Simulation summary

- first intermediate in the aqueous cleavage of the Si-C bond of Si(OH)2F-CH3 (a cluster model of a low-k organosilicate) by NH2O⁻, 3 further explicit waters, etchant at 1 mol/L, associative path; at this point: adduct: B3LYP-D4/C-PCM internuclear distance of the scissile Si–C bond to the leaving group 1.875 Å
- gas-phase proton-transfer reaction SiCl(CH3)3 + HBr → SiBrCl(CH3)2 + CH4: ωB97X-D3(BJ) distance between the Si and C atoms of the reacting bond in the first reactant 1.86 Å, MBO of the reacting Si–C bond in reactant 1 1.15, first reactant's Hirshfeld charge on silicon 0.39 e, internuclear distance of the reacting H–Br bond in the second reactant 1.42 Å, H–Br Mayer bond order in the second reactant (reacting bond) 0.99
- product complex of the gas-phase reaction MoH2Cp2 + Si(NH2)4 → MoH2(NH2)Cp + Si(NH2)3(cyclo[CHCHCHCHCH]), singlet; second reactant: a molecular model of an amino group; surface modeled: silicon nitride: ωB97X-D3(BJ) Si–C distance (bond formed in the reaction) 1.89 Å, Mayer bond order for the silicon–carbon bond established in the course of the reaction 0.94
- gas-phase reaction Mo(cyclo[CH2CHCHCHCHCHCH])(CO)2 + Si(CH3)(OSiH3)3 → Mo(cyclo[CH2CHCHCHCHCHCH])(Si(OSiH3)3)(CH3)(CO)2, second reactant: a molecular model of a methyl; surface modeled: a low-k organosilicate: ωB97X-D3(BJ) (remark: the path may end in a higher isomer of the product) d(Si–C) of the broken bond in the product 4.36 Å, Mayer bond order of the broken Si-C bond in the product 0.00, r(Mo–Si) for the bond formed in the product 2.53 Å, Mo–Si Mayer bond order in the product (new bond) 0.80, r(Mo–C) for the bond formed in the product 2.27 Å, Mo–C Mayer bond order in the product (new bond) 0.95
- the second intermediate in the aqueous cleavage of the Si-C bond of SiF3-CH2SiH3 (a cluster model of SiC or SiCO) by water (helped by ethylenediamine), 3 further explicit waters, etchant at 1 mol/L, associative path; at this point: adduct: B3LYP-D4/C-PCM internuclear distance of the scissile Si–C bond to the leaving group 1.942 Å
- second intermediate in the aqueous cleavage of the Si-C bond of Si(OH)3-CH3 (a cluster model of a low-k organosilicate) by acid hydrolysis with H3O⁺, 6 further explicit waters, etchant at 1 mol/L, dissociative path; at this point: with the bond broken and nothing in its place: B3LYP-D4/C-PCM internuclear distance of the scissile Si–C bond to the leaving group 3.141 Å
- the transition state of the gas-phase ligand exchange Ta(CH3)3Cl2 + SiH3N(CH3)2 → Ta(N(CH3)2)(CH3)2Cl2 + SiH3CH3, singlet path: ωB97X-D3(BJ) r(Si–C) for the bond being formed 2.14 Å, MBO(Si···C) for the bond being formed 0.62
- second transition state in the aqueous oxidation of the Si-C bond of Si(OSiH3)2(OH)-CH3 (a cluster model of a low-k organosilicate) by H2O2 with F⁻, 3 further explicit waters, etchant at 1 mol/L, its parts already together, multistep oxidation; at this point: C-O forms, Si-C breaks, O-O breaks and H transfer: B3LYP-D4/C-PCM internuclear distance of the scissile Si–C bond to the leaving group 1.994 Å, imaginary frequency magnitude 558 1/cm
- the first transition state in the aqueous oxidation of the Si-C bond of Si(OSiH3)2(OH)-CH3 (a cluster model of a low-k organosilicate) by H2SO5, 3 further explicit waters, etchant at 1 mol/L, its parts already together, multistep oxidation; at this point: Si-O forms and H transfer: B3LYP-D4/C-PCM internuclear distance of the scissile Si–C bond to the leaving group 1.855 Å, imaginary frequency magnitude 313 1/cm, bond-forming Si–O distance 2.070 Å, angle between the forming bond and the leaving-group bond 84 °
- product complex of the gas-phase ligand exchange Ru(CH2CHCH2)2(cod) + Si2H6 → RuH(CH2CHCH2)(cod) + CH2CHCH2SiH2SiH3, singlet; cod: 1,5-cyclooctadiene: ωB97X-D3(BJ) Si–C distance (bond formed in the reaction) 1.91 Å, Mayer bond order for the silicon–carbon bond established in the course of the reaction 1.01
- second transition state in the aqueous cleavage of the Si-C bond of SiF3-CF3 (a cluster model of a low-k film, as made or after a plasma) by HF2⁻, 3 further explicit waters, etchant at 1 mol/L, associative path; at this point: Si-F forms and 2 H transfers: B3LYP-D4/C-PCM internuclear distance of the scissile Si–C bond to the leaving group 1.977 Å, imaginary frequency magnitude 54 1/cm, bond-forming Si–F distance 2.906 Å, angle between the forming bond and the leaving-group bond 92 °
- pre-reaction complex of the gas-phase ligand exchange Ga(C2H5)3 + SiH3N(CH3)2 → Ga(N(CH3)2)(C2H5)2 + SiH3CH2CH3, singlet: ωB97X-D3(BJ) Si–C distance (bond formed in the reaction) 3.40 Å, Mayer bond order for the silicon–carbon bond established in the course of the reaction 0.03
- the transition state of the gas-phase ligand exchange Ti(CH3)Cl3 + SiH2Cl2 → TiHCl3 + SiHCl2CH3, singlet path: ωB97X-D3(BJ) r(Si–C) for the bond being formed 2.14 Å, MBO(Si···C) for the bond being formed 0.61
- second transition state in the aqueous cleavage of the Si-C bond of Si(OH)2F-CH2SiH3 (a cluster model of SiC or SiCO) by H3PO4, 3 further explicit waters, etchant at 1 mol/L, associative path; at this point: Si-C breaks and 2 H transfers: B3LYP-D4/C-PCM internuclear distance of the scissile Si–C bond to the leaving group 1.986 Å, imaginary frequency magnitude 1221 1/cm
- second transition state in the aqueous cleavage of the Si-C bond of SiF3-CH2Cl (a cluster model of a low-k film, as made or after a plasma) by water, 3 further explicit waters, in pure water, associative path; at this point: H transfer: B3LYP-D4/C-PCM internuclear distance of the scissile Si–C bond to the leaving group 1.891 Å, imaginary frequency magnitude 485 1/cm
- second transition state in the aqueous oxidation of the Si-C bond of Si(OH)2F-CH3 (a cluster model of a low-k organosilicate) by H2O2 with F⁻, 3 further explicit waters, etchant at 1 mol/L, its parts already together, multistep oxidation; at this point: C-O forms, Si-C breaks, O-O breaks and H transfer: B3LYP-D4/C-PCM internuclear distance of the scissile Si–C bond to the leaving group 2.003 Å, imaginary frequency magnitude 567 1/cm